Compound	Symmetry	System	Method	Remark	Result
silicon	-	fluorine interstitial adjacent to the vacancy, most stable configuration of each charge state	DFT-HSE06	-	lowest principal value of the elastic dipole (positive if it expands the crystal) (charge 0) -17.1 eV; middle principal value of the elastic dipole (positive if it expands the crystal) (charge 0) 0.3 eV; highest principal value of the elastic dipole (positive if it expands the crystal) (charge 0) 7.0 eV
α-quartz SiO2	P3221	F on O's site, in its lowest form at each charge	DD-r²SCAN	not checked against measurements	lowest principal value of the elastic dipole (positive if it expands the crystal) (charge -1, Fermi level at the valence band top) -3.5 eV; middle principal value of the elastic dipole (positive if it expands the crystal) (charge -1, Fermi level at the valence band top) -0.8 eV; highest principal value of the elastic dipole (positive if it expands the crystal) (charge -1, Fermi level at the valence band top) 3.9 eV
aluminum nitride	-	native nitrogen interstitial adjacent to a native nitrogen interstitial, most stable configuration of each charge state	DD-r²SCAN	not checked against measurements	lowest principal value of the elastic dipole (positive if it expands the crystal) (charge +1, Fermi level at the valence band top) 16.1 eV; middle principal value of the elastic dipole (positive if it expands the crystal) (charge +1, Fermi level at the valence band top) 18.8 eV; highest principal value of the elastic dipole (positive if it expands the crystal) (charge +1, Fermi level at the valence band top) 41.3 eV
β-Si3N4	P63/m	O on N's site next to Si on N's site, in its lowest form at each charge	DD-r²SCAN	not checked against measurements	lowest principal value of the elastic dipole (positive if it expands the crystal) (charge 0) 3.0 eV; middle principal value of the elastic dipole (positive if it expands the crystal) (charge 0) 22.1 eV; highest principal value of the elastic dipole (positive if it expands the crystal) (charge 0) 28.7 eV
hafnia	Pca2₁, No. 29	hydrogen interstitial adjacent to a silicon substitutional on hafnium, most stable configuration of each charge state	DFT-HSE06	not checked against measurements	lowest principal value of the elastic dipole (positive if it expands the crystal) (charge -1, Fermi level at the valence band top) 8.6 eV; middle principal value of the elastic dipole (positive if it expands the crystal) (charge -1, Fermi level at the valence band top) 9.5 eV; highest principal value of the elastic dipole (positive if it expands the crystal) (charge -1, Fermi level at the valence band top) 13.8 eV
4H-silicon carbide	P6₃mc, No. 186	carbon vacancy adjacent to a nitrogen substitutional on carbon, in the energetically most favorable arrangement on its migration route	DFT-HSE06	a rival form or path lies close; not checked against measurements	lowest principal value of the elastic dipole (positive if it expands the crystal) (charge -1, Fermi level at the valence band top) -26.5 eV; middle principal value of the elastic dipole (positive if it expands the crystal) (charge -1, Fermi level at the valence band top) 1.6 eV; highest principal value of the elastic dipole (positive if it expands the crystal) (charge -1, Fermi level at the valence band top) 16.4 eV
monoclinic gallium(III) oxide	-	nitrogen substitutional on oxygen adjacent to a nitrogen substitutional on oxygen, most stable configuration of each charge state	DFT-r2SCAN	the pair may not be bound; not checked against measurements	lowest principal value of the elastic dipole (positive if it expands the crystal) (charge -2, Fermi level at the valence band top) 7.6 eV; middle principal value of the elastic dipole (positive if it expands the crystal) (charge -2, Fermi level at the valence band top) 8.4 eV; highest principal value of the elastic dipole (positive if it expands the crystal) (charge -2, Fermi level at the valence band top) 10.7 eV
alpha-aluminum oxide	-	rhodium substitutional on aluminum, most stable configuration of each charge state	DD-r²SCAN	the supercell may bias an open shell's anisotropy; not checked against measurements	lowest principal value of the elastic dipole (positive if it expands the crystal) (charge -1, Fermi level at the valence band top) 9.5 eV; middle principal value of the elastic dipole (positive if it expands the crystal) (charge -1, Fermi level at the valence band top) 17.4 eV; highest principal value of the elastic dipole (positive if it expands the crystal) (charge -1, Fermi level at the valence band top) 22.8 eV
zinc-blende SiGe	F-43m	vacancy of Ge next to interstitial F, an ordered alloy, in its lowest form at each charge	DD-r²SCAN	not checked against measurements	lowest principal value of the elastic dipole (positive if it expands the crystal) (charge -2, Fermi level at the valence band top) -7.2 eV; middle principal value of the elastic dipole (positive if it expands the crystal) (charge -2, Fermi level at the valence band top) -0.6 eV; highest principal value of the elastic dipole (positive if it expands the crystal) (charge -2, Fermi level at the valence band top) 3.9 eV
zinc oxide	-	zinc–oxygen divacancy, most stable configuration of each charge state	HSEsol	not checked against measurements	lowest principal value of the elastic dipole (positive if it expands the crystal) (charge +1, Fermi level at the valence band top) 8.7 eV; middle principal value of the elastic dipole (positive if it expands the crystal) (charge +1, Fermi level at the valence band top) 10.0 eV; highest principal value of the elastic dipole (positive if it expands the crystal) (charge +1, Fermi level at the valence band top) 11.6 eV
monoclinic ZrO2	P21/c	vacancy of O next to a vacancy of O, in its lowest form at each charge	DFT-HSE06	the supercell may bias an open shell's anisotropy; not checked against measurements	lowest principal value of the elastic dipole (positive if it expands the crystal) (charge +1, Fermi level at the valence band top) -4.5 eV; middle principal value of the elastic dipole (positive if it expands the crystal) (charge +1, Fermi level at the valence band top) -3.3 eV; highest principal value of the elastic dipole (positive if it expands the crystal) (charge +1, Fermi level at the valence band top) 0.4 eV
wurtzite GaN	P63mc	vacancy of Ga, in its lowest form at each charge	DFT-HSE06	the spin is unsure; not checked against measurements	lowest principal value of the elastic dipole (positive if it expands the crystal) (charge 0) 3.8 eV; middle principal value of the elastic dipole (positive if it expands the crystal) (charge 0) 3.8 eV; highest principal value of the elastic dipole (positive if it expands the crystal) (charge 0) 3.9 eV
InGaZnO4	P2/m	vacancy of O next to a vacancy of Zn, with its cations ordered, in its lowest form at each charge	DFT-HSE06	not checked against measurements	lowest principal value of the elastic dipole (positive if it expands the crystal) (charge 0) -3.3 eV; middle principal value of the elastic dipole (positive if it expands the crystal) (charge 0) 0.9 eV; highest principal value of the elastic dipole (positive if it expands the crystal) (charge 0) 6.6 eV